Computed values

## β-Co₂O₇P₂, (110) slab, film thickness 10.0 Å
DFT-r2SCAN results
E_vac − E_CBM: 4.74 eV

## Ba2In6Sn (P-3m1)
DFT-PBEsol results
ΔH_f: -0.41 eV/atom

## tetragonal TiCuAl₆ intermetallic (P4/mmm), neutral Bᵢ center, calculated in a cell of 32 atoms
DFT-r2SCAN results
maximum host-atom displacement Δr_max: 0.632 Å

## cubic Ba₂IrO₆ (barium iridium oxide) (Fm-3m)
DFT-r2SCAN results
unit-cell edge length a: 8.171 Å

## YIrZn (Cmcm), Pt substituting for Ir, 1 in 12
N12 results
electronic density of states near the Fermi level (within about 0.4 eV): 0.502 states/eV per atom

## monoclinic BaRuCoO₅ (barium ruthenium cobalt oxide) (C2/c), (010) slab, film thickness 9.3 Å
DFT-r2SCAN results
remark: doubtful
work function Φ: 4.23 eV

## In2HfSiO7 (Cm)
vdW-DF3-opt1 results
calculated band gap E_g: 2.67 eV

## Sc2SbS (R3m), (11-20) surface, 5.6 Å film
HSEsol results
remark: doubtful: it includes the strain energy of another functional's geometry
surface formation energy: 1.09 J/m^2

## orthorhombic MgSTe₃Zn₃ (Amm2), P_{S} center, substitution level 1/4
DFT-r2SCAN results
unit-cell edge length a: 4.214 Å
lattice constant b: 8.540 Å
unit-cell parameter c: 12.14 Å
⟨d⟩ from the doped site to its 4 NNs: 2.358 Å
relative change in volume per atom: -0.338 %

## Hf3TaSe8, neutral Ta-on-Hf antisite (site 2 of 2) in a sheet, 36-atom cell, from the pure elements
PET-MAD-S 1.6 (machine-learned potential) results
ΔE_f: 2.20 eV

## orthorhombic LiCaSb (lithium calcium antimonide) (Pnma), Cd_{Li} center, substitution level 1/8
DFT-HSE06 results
remark: doubtful
calculated largest spacing between adjacent energy levels near the Fermi level: 0.408 eV
net spin magnetization integrated over the cell: 0.500 μB
maximum local spin moment: 0.044 μB

## ZrFeNi2Pd2 (Imm2)
PET-OMat-S (machine-learned potential) results
ΔH_f: -0.24 eV/atom